Simulation summary

* CaAgAsO4 [Cmcm]: r²SCAN ΔHf -1.8 eV per atom
* Pd5InAl [P4/mmm]: GGA-PBEsol bulk resistivity at room temperature 8 μΩ-cm
* chalcopyrite ZnGeSb2 [I-42d]: r²SCAN+rVV10 computed band gap 0.2 eV
* Hg2GeO4 [Fddd]: r²SCAN m*_DOS,e 0.46 m_0, m*e along the lightest axis 0.25 m_0, maximum directional electron effective mass 0.68 m_0, splitting between the lowest and next conduction bands at the conduction band minimum 2.83 eV, valence-band DOS effective mass 10.09 m_0, minimum eigenvalue of the hole effective-mass tensor 2.40 m_0
* α-SnS: vdW-DF3-opt2 ΔHf -0.5 eV per atom; vs experiment: formation enthalpy -100 kJ/mol, or -0.5182 eV/atom (298 K)
* Cu2SrSiSe4 [I222]: HSE computed band gap 1.3 eV
* Cs3BeI5 [I4/mcm]: r²SCAN+rVV10 ρ 4.35 g/cc, E_hull (compound itself excluded from the hull) 0 meV atom⁻¹, cohesive energy of the solid 2.95 eV per atom
* Rh2Ca2NaH9 [P-3m1]: GGA-PBEsol computed band gap 0.0 eV
* HfH [P4_2/mmc]: r²SCAN average volume per atom 12 Å^3/atom
* wolframite-type NbScO4: r²SCAN+rVV10 average volume per atom 12 Å^3/atom
* half-Heusler CdCuSb: r²SCAN with the coupling to phonons r2SCAN Sommerfeld coefficient 2.53 mJ/(mol K²)
* PtLa [Cmcm]: r²SCAN average volume per atom 25 Å^3/atom
* PdTeSe [P3m1]: r²SCAN ΔHf -0.3 eV per atom
* CoLiK2F6 [Fm-3m]: r²SCAN+rVV10 ρ 3.65 g/cc, E_hull (compound itself excluded from the hull) -38 meV atom⁻¹, cohesive energy of the solid 4.24 eV per atom
* CuCaAs [P6_3/mmc], temperature: 300: r²SCAN four-phonon contribution to the total scattering rate of heat-carrying phonons at 300 K (BTE, r2SCAN) 9 %, Λ at κ_cum/κL = 0.5 (r2SCAN phonon BTE, 300 K) 23.4 nm
* BiBaNaTe [P2_1/m]: r²SCAN+rVV10 ΔHf -1.2 eV per atom